Computed values

## Cl6 Li1 Na1 Pu1 [#163]
r2SCAN+rVV10 results
electron band mass: 45.00 mₑ